DFT results

Task: estimate the PBEsol result for B substituting for Sb in cubic gallium antimonide (net charge -2 e) (remark: the host's gap nearly or wholly closes in this functional).
Answer: stretching force constant between B and Ga (the 4 nearest Ga) 6.3 eV/Å²